Formula, Symmetry, System, Functional, "Anisotropic Eliashberg Tc (r2SCAN, with any spin-orbit correction) [K]"
LiTi4N5, I4/m, spin-orbit: if heavy, anisotropic Eliashberg theory in r2SCAN, 6.4
Sc4GeS3, R-3m, spin-orbit: if heavy, anisotropic Eliashberg theory in r2SCAN, 2.3
TiNb4O5, "P4/mmm, tetragonal", spin-orbit: if heavy, anisotropic Eliashberg theory in r2SCAN, 1.4
La3Rh9SiB5, "P-6m2, hexagonal", spin-orbit: if heavy, anisotropic Eliashberg theory in r2SCAN, 1.2
Ti6Ru6AsP5, "P-62m, hexagonal", spin-orbit: if heavy, anisotropic Eliashberg theory in r2SCAN, 28.9
ZrNbCN, P4/mmm, spin-orbit: if heavy, anisotropic Eliashberg theory in r2SCAN, 13.4
Pd12P2H5, "Pmm2, orthorhombic", spin-orbit: if heavy, anisotropic Eliashberg theory in r2SCAN, 13.5
InMoSe2, "P6_3/mmc, hexagonal", spin-orbit: if heavy, anisotropic Eliashberg theory in r2SCAN, 7.6
Al3Si, "Pm-3m, cubic", spin-orbit: if heavy, anisotropic Eliashberg theory in r2SCAN, 6.8
ScZr2, Cmcm, -, anisotropic Eliashberg theory in r2SCAN, 0.5
Be, R-3m, spin-orbit: if heavy, anisotropic Eliashberg theory in r2SCAN, 0.0
Ti2NbC3, "P-3m1, trigonal", spin-orbit: if heavy, anisotropic Eliashberg theory in r2SCAN, 3.3
Tc9Ni, "Amm2, orthorhombic", spin-orbit: if heavy, anisotropic Eliashberg theory in r2SCAN, 13.5
Sc7Se6S, "R-3, rhombohedral", spin-orbit: if heavy, anisotropic Eliashberg theory in r2SCAN, 0.5
NiCu7, Fm-3m, -, anisotropic Eliashberg theory in r2SCAN, 0.0
Ca2ScO3, "Immm, orthorhombic", -, anisotropic Eliashberg theory in r2SCAN, 0.3
Pd6PH2, Pmma, spin-orbit: if heavy, anisotropic Eliashberg theory in r2SCAN, 11.0
ScBe2B, "Cmcm, orthorhombic", spin-orbit: if heavy, anisotropic Eliashberg theory in r2SCAN, 3.6
LiCdIn2, "P4/mmm, tetragonal", spin-orbit: if heavy, anisotropic Eliashberg theory in r2SCAN, 1.3
ScZrMoTc3, "R3m, rhombohedral", spin-orbit: if heavy, anisotropic Eliashberg theory in r2SCAN, 8.8
ScZrC2, "R-3m, rhombohedral", spin-orbit: if heavy, anisotropic Eliashberg theory in r2SCAN, 2.9
PdV2S6, "C2/m, monoclinic", spin-orbit: if heavy, anisotropic Eliashberg theory in r2SCAN, 0.0
V3SiC, "Cmcm, orthorhombic", spin-orbit: if heavy, anisotropic Eliashberg theory in r2SCAN, 1.0
Rb3KBa2Cu2, "P3m1, trigonal", spin-orbit: if heavy, anisotropic Eliashberg theory in r2SCAN, 0.0
TiNb3V7Mo, "P3m1, trigonal", -, anisotropic Eliashberg theory in r2SCAN, 0.6
LiTiNbPd, "P4/nmm, tetragonal", spin-orbit: if heavy, anisotropic Eliashberg theory in r2SCAN, 2.6
TiNbCu, P4/nmm, spin-orbit: if heavy, anisotropic Eliashberg theory in r2SCAN, 4.8
AlTi4N5, "I4/mmm, tetragonal", spin-orbit: if heavy, anisotropic Eliashberg theory in r2SCAN, 16.4
TiNbV3Mo, "R3m, rhombohedral", spin-orbit: if heavy, anisotropic Eliashberg theory in r2SCAN, 7.0